Computed values

DFT-r2SCAN gives sillenite AlBi12O20 an Al–O nearest-neighbor distance of 1.79 Å and a Bi–O nearest-neighbor distance of 2.07 Å.

DFT-r2SCAN predicts that AgAuO4Pd2 in P2/m has an interband imaginary permittivity ε″ at 0.5 eV of 3.2, an interband imaginary permittivity ε″ at 0.75 eV of 12, an interband imaginary permittivity ε″ at 1 eV of 8.7, an interband imaginary permittivity ε″ at 1.25 eV of 7.9, an interband imaginary permittivity ε″ at 1.5 eV of 12 and an interband imaginary permittivity ε″ at 2 eV of 14.